Crystal, Symmetry, Case, Functional, Remark, Result
quartz (SiO2), No. 154, "tellurium replacing oxygen (Te_O), net magnetization 2 μB (q = +2), 1 μB (q = +1), metastable geometry for q = +2", HISS, "the carrier changes its orbital on the way; one vibration describes it poorly; such barriers missed their lab check, and real ones can be far lower", Marcus capture barrier (electron capture at charge +2) 2.39 eV; classical capture barrier from the configuration-coordinate curves (hole capture at charge +1) 0.00 eV; Marcus capture barrier (hole capture at charge +1) 0.01 eV
non-crystalline In2O3, -, "H atom (of a hydroxyl; nearest O at 1.044 and 1.42 Å; its O has In at 2.14 Å (which has 6 O), In at 2.17 Å (6 O), In at 2.20 Å (5 O)) at interstitial H (charge +1; as a hydroxyl; nearest metals In at 2.5 Å, In at 2.6 Å, In at 2.7 Å, In at 2.7 Å and In at 2.7 Å)", r²SCAN, "such values missed their lab check, which had only other elements; a learned potential made the glass", quadrupole coupling C_Q of ²H 0.108 MHz; field-gradient asymmetry η 0.13
Na2AuSn3, P63/mmc, r2SCAN structure, LAK + Boltzmann transport with a constant relaxation time, the same calculation in r2SCAN missed its lab check on Hall coefficients for a constant mean free path; the mean Hall coefficient's sign depends on the scattering that is assumed, ordinary weak-field Hall coefficient at 295 K (negative if electron-like) (field along a) 10.8 ×10⁻¹⁰ m³/C; ordinary weak-field Hall coefficient at 295 K (negative if electron-like) (field along c) 6.63 ×10⁻¹⁰ m³/C; ordinary weak-field Hall coefficient at 295 K (negative if electron-like) (averaged over directions) 9.42 ×10⁻¹⁰ m³/C
m-HfO2, -, "rhodium replacing hafnium (Rh_Hf), energetically preferred configuration in each charge state", DD-r2SCAN, the spin is unsure; not checked against measurements, transition level above valence band (+1/0) 1.24 eV; pressure coefficient of the transition level's height above the valence band (+1/0) -1 meV/GPa; pressure coefficient of the transition level's depth below the conduction band (+1/0) 9 meV/GPa
a-InGaZnO4 at a low density of 5.53 g/cm³, -, "10 non-hydroxyl O atoms (those within 4 Å of the defect) at interstitial H (charge +1; as a hydroxyl; nearest metals In at 2.5 Å, Zn at 2.6 Å, Zn at 2.8 Å, Ga at 2.9 Å and Zn at 3.2 Å)", r²SCAN, "not checked against measurements; a learned potential made the glass; without the cell's charged background, about 0.2 eV higher per unit of positive charge", mean initial-state O 1s binding-energy shift (relative to the same atoms without the defect) 0.04 eV
"dissociative attachment of a free electron to VBr3 (gas phase, products VBr2⁻ and Br)", -, -, PBE0-D3(BJ)//ωB97X-D3(BJ), not checked against measurements, thermochemical threshold energy at 0 K 1.04 eV
an adatom of Na on free-standing monolayer 1T-HfS2, -, -, r2SCAN+rVV10, "a shallow level, mostly set by the cell's size; depends on the cell's size; such values missed their lab check", transition level above valence band (+1/0) 1.40 eV; transition level below conduction band (+1/0) 0.22 eV; transition level relative to the vacuum level (+1/0) -5.31 eV
ZnO in the wurtzite structure, -, "(0001) film, -2% biaxial strain, single-domain", r2SCAN+rVV10, not checked against measurements, elastic constant C11 214 GPa; elastic constant C12 141 GPa; elastic constant C13 129 GPa; elastic constant C33 267 GPa; elastic constant C44 32 GPa